Calculated properties

Crystal	Space group	System	Functional	Density of states within about 0.4 eV of the Fermi level [states/eV per atom]
ScV2B6	P6/mmm, no. 191	Sc_V[0] center, 27-atom supercell	PBEsol	0.236